Simulation summary

TASK predicts that an O vacancy near the interface of orthorhombic Hf0.5Zr0.5O2(100) on amorphous SiO2 (o-Hf0.5Zr0.5O2, 0.4 Å from interface 2, 1×Hf + 1×Zr coordination) (remark: one site in one model; the same calculation in HSE06 missed its lab check) has an effective Hubbard correlation energy U of the defect at charge +1 of -0.11 eV.
r2SCAN + Landauer transport predicts that the Σ43 (335)[1-10] symmetric tilt grain boundary in fcc Rh (remark: this method missed its lab check; a lower structure may exist) has a RA of 0.413 fΩ m², a mean electron reflectivity of 48.4 % and a G/A (Landauer) of 1.172 ×10¹⁵ S/m².
r2SCAN meta-GGA gives P21/c-phase ZrO2 with 12.5% of the cation sites taken by Ga and 6.25% of the anion sites taken by F (stress-free, Zr28Ga4O60F4 SQS supercell, one configuration) a mean strain-clamped static permittivity, electronic plus ionic of 19.2, a lowest principal static κ at fixed strain of 17.0, an intermediate principal low-frequency dielectric constant at constant strain, ionic plus electronic of 19.9 and a maximum principal value of the clamped static dielectric tensor (constant strain) of 20.7.
harmonic transition-state theory on rev-vdW-DF2 predicts that the decomposition of adsorbed SiI to I and Si adatoms over cobalt/silicon-terminated CoSi(100) (remark: this method missed its lab check on barriers) has a log10 k_fwd (s⁻¹) at 200 °C of 10.3, a log10 k_fwd (s⁻¹) at 300 °C of 10.7, a log10 k_fwd (s⁻¹) at 400 °C of 10.9 and a log10 of the backward rate constant in site⁻¹ s⁻¹ at 300 °C and unit coverages of 12.0.
harmonic transition-state theory on r2SCAN+rVV10//rev-vdW-DF2 gives splitting of chemisorbed CH2CHCHC into adsorbed CHCHCHC and a hydrogen adatom on Al-terminated RuAl(100) (remark: the same calculation in rev-vdW-DF2 missed its lab check on barriers) a log10 k_fwd (s⁻¹) at 200 °C of 2.6, a log10 k_fwd (s⁻¹) at 300 °C of 4.5, a log10 k_fwd (s⁻¹) at 400 °C of 5.9 and a log10 of the backward rate constant in site⁻¹ s⁻¹ at 300 °C and unit coverages of 8.6.
r2SCAN+rVV10 predicts that a vacuum-separated HfO2 (011) slab containing 8 cation planes and constructed from the non-centrosymmetric orthorhombic structure (space group Pca2_1) (c as the polar axis, uptake of 1 NH3 per surface in a 37 Å² cell) (remark: not checked against measurements; includes the effect of the field from its faces' net charge; it may have no barrier to the lower form; only metastable) has a surface excess energy per unit area relative to the parent crystal and gaseous NH3 at 0 K, averaged over both sides of 1.505 J m-2, an E_rel w.r.t. monoclinic P21/c bulk and NH3(g) at 0 K of 480.9 meV per cation and an excess energy over the most stable geometry identified for the same slab of 34 meV per cation.
RPBE//rev-vdW-DF2 predicts that HiPr-amd adsorbed on Al/Ni-terminated NiAl(110) (HiPr-amd: N,N'-diisopropylacetamidine) (remark: the same calculation in rev-vdW-DF2 missed its lab check) has an adsorption energy, with more negative values meaning stronger binding of -0.05 eV and a formation energy w.r.t. CH4(g) + NH3(g) + H2(g) of 8.20 eV.
PBEsol (partly with r2SCAN force constants) + T-matrix and Boltzmann transport predicts that a Nb substitutional on Ge (Nb(Ge)) in zinc-blende Ge0.5Si0.5 (ordered cell, defect charge -1, 2S = 2, no phonon scattering by free carriers) (remark: the same calculation in r2SCAN missed its lab check on dopants that give free carriers; leaves out scattering by the defect's spin or reorientation; from a small supercell, whose images affect the defect strongly; the real, disordered material conducts heat much less well) has a phononic thermal conductivity at room temperature with 1 × 10¹⁷ defects per cubic centimeter of 108 W/m·K, a lattice component of the thermal conductivity at room temperature with 1 × 10¹⁸ defects per cm³ of 104 W/m·K, a lattice thermal conductivity (LTC) with 1 × 10^19 defects/cm^3 at room temperature of 81.7 W/m·K, a lattice thermal conductivity (LTC) with 1 × 10^20 defects/cm^3 at room temperature of 42.0 W/m·K and a 300 K lattice thermal conductivity at a defect density of 1E21 cm-3 of 15.7 W/m·K.
CCSD(T)//ωB97X-D3(BJ) predicts that the gas-phase dissociative electron attachment e⁻ + MeSH → SMe⁻ + H (parent molecule: methanethiol) (remark: not checked against measurements) has a 0 K thermochemical threshold energy of 1.86 eV.
r2SCAN meta-GGA predicts that Ti on Al's site next to interstitial H in wurtzite AlN in P63mc (charge 0, Cs symmetry, local vibrational mode: the 2nd highest of 3) has a ν_harm of 1457 cm-1 and a harmonic vibrational frequency of the deuterated defect (H → D) of 1053 cm-1.
HSE06 hybrid DFT predicts that interstitial Co inside the layer in free-standing monolayer 2H-MoSe2 (remark: the same atoms are lower as another defect; not checked against measurements) has a binding energy of the free neutral atom to the sheet (positive if bound) of 0.08 eV.
ωB97M-V//ωB97X-D3(BJ) gives the gas-phase dissociative ionization e⁻ + TiCl3(NHtBu) → TiCl3⁺ + NHtBu + 2 e⁻ (remark: not checked against measurements) a 0 K thermochemical threshold energy of 12.34 eV.
r2SCAN meta-GGA predicts that an O atom (bonded to 4 In; 3.99 Å from the defect) at an O vacancy holding one H (charge +1; as H on metal; the missing O was bonded to 4 In; nearest metals In at 2.2 Å, In at 2.3 Å, In at 2.5 Å, In at 2.7 Å and Zn at 2.9 Å) in amorphous In-Zn-O with In:Zn = 5:1 (remark: such values missed their lab check; a learned potential made the glass) has a NQCC C_Q for ¹⁷O of 1.51 MHz and a η_Q of 0.28.
r2SCAN+rVV10 gives a C atom (bonded to 3 H and S) of intact adsorbed MeSH on dried amorphous SiO2, with strained, exposed Si and 1.4 free OH per nm² (coverage 0.69 per nm²) (remark: one small patch, and a learned potential made the glass; the surface is metastable, as it has a lower form) a bond length d(C-H) of 1.09 Å, a bond length d(C-S) of 1.81 Å and a height h above the top non-H atom of the adsorbate-free slab of 0.8 Å.
transition-state theory on rev-vdW-DF2//r2SCAN+rVV10 gives the reaction CH3S* → CH3* + S* at a full inhibitor layer of methanethiol (bound by MeSH → CH3S* + ½ H2; 6.2 per nm²) on bare (100) face of TiN (1.78 nm² supercell) (remark: r2SCAN+rVV10 missed its lab check on layers' densities and losses; the products may lie far above their lowest places) a log10 of the rate constant of the reverse reaction in s⁻¹ at 250 °C of 6.7.
scalar-relativistic r2SCAN gives an isolated Si⁰–Ga⁰ atom pair (interaction energy as a fraction of the bare internuclear repulsion, lowest state identified) (remark: not checked against measurements) a screening function at r = 1.1 Å of 0.00742, a screening function at r = 1.2 Å of 0.00535, a screening function at r = 1.3 Å of 0.00380, a screening function at r = 1.4 Å of 0.00261, a screening function at r = 1.5 Å of 0.00168 and a screening function at r = 1.6 Å of 0.000974.
r2SCAN+rVV10 predicts that Yb-doped monoclinic HfO2 (P21/c) with Yb on 18.8% of cation sites and charge-compensating vacancies on 4.69% of O sites (stress-free, Hf26Yb6O61 SQS supercell, one configuration) has an effective coordination number (ECN) of Yb of 6.5, an average bond length l_av of Yb of 2.244 Å, an effective coordination number (ECN) of Hf of 6.4, an average bond length l_av of Hf of 2.115 Å, an effective coordination number (ECN) of O of 3.4 and an average bond length l_av of O of 2.133 Å.
r2SCAN+rVV10 gives Sb adatom on free-standing 1L 1H-WS2 with one V_W point defect (adsorption site, 80-atom periodic sheet) an E_HOMO − E_vac (atom side) of -5.13 eV and an E_LUMO − E_vac (atom side) of -4.61 eV.
r2SCAN+rVV10 predicts that an unsupported 7-cation-layer slab model of the rutile (P42/mnm) SnO2 (101) surface (adsorbate-free) (remark: not checked against measurements) has a surface formation energy (mean of both faces) of 1.9 J m-2, a relative energy E_rel (bulk P42/mnm rutile = 0) of 468.4 meV per cation and an absolute vacuum-level difference between the two surfaces of 0.00 eV.
rev-vdW-DF2//r2SCAN+rVV10 predicts that the removal of one surface atom as InBr3(g) on surface of amorphous InGaZnO4, initially clean, with HBr adsorbed at an areal density of 6.0 nm⁻² (1.16 nm² surface cell) (remark: not checked against measurements; a rebuilt layer, which a real surface needn't reach; an upper bound; one patch of a glass that a learned potential made) has a ΔE_removal at the most favorable site found, with any ligands drawn from the surface of 2.88 eV.
rev-vdW-DF2 predicts that the reaction Pt(cyclo[CCHCHCHCH])* → Pt* + cyclo[CCHCHCHCH]* on Si-terminated PtSi(011) (axes b < a < c) (remark: this method missed its lab check; the saddle has no imaginary mode on a rigid slab) has a reaction barrier measured from the adsorbed reactant of 0.87 eV.
r2SCAN meta-GGA gives wurtzite Al0.67Sc0.33N with Ti on 4.17% of the cation sites and C on 4.17% of the anion sites (stress-free, one quasi-random Al30Sc16Ti2C2N46 cell) (remark: the same calculation in r2SCAN+rVV10 missed its lab check) a thickness-mode electromechanical coupling coefficient kt² of 21.0 %.
r2SCAN+rVV10 gives h-BN-like GaN with 58.3% Sc substitution on the cation sublattice, layers constrained to be planar (stress-free, Sc28Ga20N48 SQS supercell, one configuration) (remark: not checked against measurements) a ΔE relative to wurtzite of 31.8 meV per formula unit.
HSE06 hybrid DFT gives interstitial O in amorphous Ga-Zn oxide (Ga:Zn = 1:2) (at a site where it rests at charge 0 as a peroxide ion, with O bonded to Ga at 1.95 Å, Zn at 2.07 Å, Zn at 2.25 Å, and O bonded to Zn at 2.07 Å, Zn at 2.09 Å) (remark: a learned potential made the glass; not checked against measurements, and a related check on crystals missed; the RPA puts such levels lower in energy; one site in one model) a (0/2-) thermodynamic transition level below the conduction band edge of 1.52 eV.
r2SCAN+rVV10 on rescaled rev-vdW-DF2 geometries predicts that a substitutional As impurity at a lattice site 3.1 Å beneath the (100) surface of W (remark: the same calculation in rev-vdW-DF2 missed its lab check on pure metals) has an As-on-W defect formation energy E_f (chemical potentials: gas-phase AsH3 − 3/2 H2 for As, elemental solid for W) of 1.07 eV and an energy of the impurity at this site relative to the same kind of site 4.6 Å deep (negative means more stable here) of -0.55 eV.
B2GP-PLYP-D3(BJ)//ωB97X-D3(BJ) predicts that gaseous SOI2 (name: diiodooxosulfur) (remark: not checked against measurements) has an ionisation energy (vertical) of 9.70 eV, an adiabatic ionization energy (rearranged cation) of 9.18 eV, a vertical EA of 1.63 eV, an electron affinity (adiabatic) of 2.83 eV and a VDE of the anion of 4.16 eV.
optB88-vdW on rev-vdW-DF2 geometries gives an ordered monolayer of the sulfonic acid C6H6O3S (R-SO3H → RSO3* + H*, R = phenyl, H* on a surface anion) on TiO2 (anatase, (101) surface, no adsorbates) (remark: not checked against measurements; a small difference, which magnifies errors) a grafting energy per additional molecule between grafting densities of 2.58 and 3.45 nm⁻² (negative = favourable) of -2.1 eV and a grafting energy per additional molecule between grafting densities of 3.45 and 5.17 nm⁻² (negative = favourable) of -0.7 eV.
HSE06 hybrid DFT predicts that an O vacancy (charge +1; the missing O was bonded to 2 In and 2 Ga; nearest metals Ga at 1.7 Å, In at 2.0 Å, In at 2.4 Å, Ga at 2.5 Å and Ga at 3.4 Å) in amorphous In-Ga oxide (In:Ga = 1:2) (remark: not checked against measurements; a learned potential made the glass) has an energy of charge state q minus the mean energy of states q−1 and q+1 (q is never stable when positive) of 0.45 eV.
r2SCAN meta-GGA predicts that an O atom (bonded to 1 In and 3 Ga; 2.59 Å from the defect) at interstitial H (charge -1; as H on metal; nearest metals Ga at 1.7 Å, In at 2.0 Å, Ga at 3.1 Å, Ga at 3.2 Å and Ga at 3.2 Å) in amorphous In-Ga oxide (In:Ga = 1:5) (remark: such values missed their lab check; a learned potential made the glass; usually not the lowest form at this charge; includes a lasting rearrangement of the glass; the sign means little, as η is near 1) has a NQCC C_Q for ¹⁷O of 1.63 MHz and a η_Q of 0.97.
r2SCAN meta-GGA predicts that interstitial boron at the coincidence boundary between Al3Sc(111) and the Ta-terminated (0001) surface of WC-type TaN (minimum-energy interstitial site, 1 solute atom/0.87 nm², supercell matching 1:4 surface cells, rotation θ = 0°, ε(TaN) = -1.6%, -1.6%) (remark: not checked against measurements; an idealized interface, with no sites tried inside the TaN) has an E_segr vs interstitial solute in bulk Al3Sc (<0 = bound) of -0.92 eV.
r2SCAN+rVV10//rev-vdW-DF2 predicts that the reaction Ir(acac)* → Ir(CH3C(O)CHC(CH2)O)* + H* on Al/Ir-terminated IrAl(110) (acac: acetylacetonate) (remark: the same calculation in rev-vdW-DF2 missed its lab check) has a reaction barrier measured from the adsorbed reactant of 0.68 eV.
r2SCAN meta-GGA predicts that an O atom (bonded to 2 In, 1 Ga and 1 Zn; 3.86 Å from the defect) at an O vacancy holding two H (charge 0; as two H on metals; the missing O was bonded to 1 In, 1 Ga and 2 Zn; nearest metals In at 1.9 Å, Ga at 2.0 Å, Zn at 2.1 Å, Zn at 2.2 Å and Zn at 3.6 Å) in amorphous In-Ga-Zn oxide (In:Ga:Zn = 2:1:1) (remark: not checked against measurements; a learned potential made the glass; with the core hole its sign may differ) has an initial-state O 1s binding energy relative to the average for oxygen in the defect-free film of 0.53 eV and an initial-state chemical shift of the O 1s XPS binding energy from the same atom's defect-free value of -0.01 eV.